According to GGA-PBE, LuMnC [P42/mmc] has a ΔHf of -0.20 eV per atom.
According to GGA-PBE, Sc2Zr3AgSb3 (scandium zirconium silver antimonide) [P63/mcm] has a volume per atom of 21.8 Å³/atom.
When HfSiO4 (I41/a) is measured, the density is 7.76 g/cm³ (scheelite type). According to r²SCAN, reidite-type hafnium silicate has a theoretical density of 7.71 g/cm^3, an energy relative to competing phases of 71 meV atom⁻¹ and an E_coh of 7.11 eV per atom.
At the the learned potential PET-OMATPES, at its own relaxed structure and not DFT's level, intermetallic MnInSn [P4/nmm] shows a MLIP-relaxed volume of 22.10 Å³/atom, a formation energy ΔEf with structures relaxed and evaluated by a machine-learned interatomic potential of -0.099 eV per atom and a ΔE_MLIP vs. competing phases (all phases MLIP-relaxed) of -5 meV atom⁻¹.
At the r²SCAN level, CsCeTa2O7 [P4/mmm] shows a bulk modulus B0 of 86 GPa.
Measurements on MnMoO4 (C2/m) find a formation enthalpy of -1192 kJ/mol (298 K). According to HSE, MnMoO4 (manganese molybdate) [I41/a] has a ΔHf of -1.97 eV per atom.
At the r2SCAN0 level, LiBF4 (lithium tetrafluoroborate) [I-42m] shows a net magnetic moment μ of 0.00 μB/atom.
According to r2SCAN+rVV10, Rb2CeI6 (rubidium cerium iodide) [P-3m1] has a net magnetic moment μ of 0.00 μB/atom.
According to r2SCAN+U, Ni3TeO6 (nickel orthotellurate) [P1] (remark: the magnetic order is undecided) has a spontaneous magnetization of 0.00 T.
According to r²SCAN, intermetallic TiOsZnSn [F-43m] has a net magnetic moment μ of 0.00 μB/atom.
At the r²SCAN level, NaAuGe (sodium gold germanide) [Pnma] shows a computed band gap Eg of 0.00 eV.
At the HSE level, cotunnite-type magnesium hydride shows a computed direct band gap of 4.34 eV.
At the r²SCAN level, intermetallic Sc2Co3Al [P63/mmc] shows a maximum atomic magnetic moment μ_max of 1.63 μ_B, a spontaneous magnetization of 0.49 T, an absolute DOS spin polarization at EF of 48 % and a magnetic energy difference ΔE = E_other − EFM (lowest-energy other order) of 6 meV per magnetic atom.
At the r2SCAN+rVV10 level, TlAgHgTe2 (thallium silver mercury telluride) [Pnma] (spin-unpolarized) shows a theoretical density of 8.19 g/cm^3 and an E_coh of 2.42 eV per atom.
According to HSE06+D3, LiAuS (lithium gold sulfide) [Cmme] has a computed direct band gap of 2.61 eV, a theoretical density of 7.38 g/cm^3 and an energy relative to competing phases of 12 meV atom⁻¹.
At the a fit to the RPA's screening (on r2SCAN's bands) level, cubic Ca3PCl3 shows a screening parameter of 1.23 Å⁻¹.